Calculated properties

We ran AM05 on Cs$_{4}$In$_{2}$SeCl$_{9}$ (No. 139) (middle dopant–dopant configuration) (remark: doubtful: it includes the strain energy of another functional's geometry) and found that its interaction energy of the pair (negative for attraction) is -0.150 eV.

We ran HSE06 on the $\mathrm{H_{i}}^{0}$ defect in Ta$_{3}$W (No. 166) (32-atom simulation cell, W-rich chemical potentials) (remark: doubtful: it includes the strain energy of another functional's geometry) and found that its defect formation energy is -0.37 eV.

When NiPd$_{3}$Al$_{4}$Pb$_{4}$ (No. 215) is calculated with PET-OMat-S (machine-learned potential), the transverse speed of sound in a polycrystal is 1.366 km/s and the elastic Debye temperature is 167.2 K.

We ran HSEsol on Hf3Ni2Ge3 (Cmcm) and found that its density of states within about 0.4 eV of the Fermi level is 0.364 states/eV per atom.

We ran mTASK on a two-dimensional crystal of HfSn$_{2}$Se$_{6}$ (No. 162) (2 layers thick) and found that its ionization potential is 6.50 eV.

We ran HSE12s on the (010) face of BeZnS$_{2}$ (No. 31) (14.5-Å-thick slab) and found that its theoretical band gap is 3.93 eV.

When Sb substituting for P (next to 2 P) in HgP2 (P43212) (1 in 32) is calculated with PET-MAD-S 1.6+D3(BJ) (machine-learned potential), the substitution energy is 0.60 eV.

When V$_{6}$AlSn (No. 200) is calculated with r²SCAN, the theoretical band gap is 0.00 eV.

When the (001) face of Au$_{2}$Sn (No. 139) (12.7-Å-thick slab) is calculated with PET-OMAD-S (machine-learned potential), the surface energy is 1.07 J/m².

We ran r2SCAN+rVV10 on Zr substituting for La in Ba2LaTaO6 (R-3) (1 in 4) (remark: doubtful: it includes the strain energy of another functional's geometry) and found that its substitution energy is 0.79 eV.

When Al substituting for Zn (site 1 of 2) in CdZn3Se2Te2 (Amm2) (16.7% Al) is calculated with PBEsol, the theoretical widest gap near the Fermi level is 0.367 eV and the theoretical gap between filled and empty levels is 0.000 eV.

We ran optPBE-vdW on a neutral C vacancy in Nb4ZnSnC2 (P-6m2) (32-atom cell) and found that its density of states within about 0.4 eV of the Fermi level is 0.591 states/eV per atom.

When CaAu$_{6}$Zn$_{6}$ (No. 191) is calculated with r²SCAN, the lattice constant a is 5.291 Å and the lattice constant c is 8.955 Å.

When a neutral Pt-on-Sb antisite in Pt7Sb (Fm-3m) (32-atom cell) is calculated with r²SCAN, the mean outward shift of the defect site's first shell of neighbours is -0.008 Å and the largest shift of a host atom is 0.008 Å.

When the $\mathrm{Hf_{Bi}}$ defect (site 2 of 2) in Bi$_{2}$O$_{2}$ClBr (No. 99) (1 out of 8) is calculated with LDA, the substitution energy is -3.61 eV.

We ran optB88-vdW on the $\mathrm{v_{Te}}^{0}$ defect (next to 1 Cr and 2 Ti) in Ti$_{3}$CrTe$_{8}$ (No. 166) (cell size N$_{atoms}$ = 24) and found that its density of states within about 0.4 eV of the Fermi level is 0.501 states/eV per atom, its spin polarisation near the Fermi level is 22.29 %, its net spin moment of the cell is 6.636 μB and its largest spin moment on one atom is 3.279 μB.